DFT results

Crystal, Space group, Theory, Remark, Result
Pb2ZrHfO6, Fm-3m, revPBE, -, V/N 14.8 A^3/atom
molybdenum tungsten oxide (MoWO5), "I4mm, No. 107", DFT (r2SCAN), -, computed Eg 0.00 eV
B4InP5, "Cm, No. 8", LAK, doubtful: it includes the strain energy of another functional's geometry, E_f -0.20 eV atom⁻¹
titanium germanide (TiGe), "P63/mmc, No. 194", DFT (PBE), doubtful, Fermi-surface average of vF 3.082 10⁵ m/s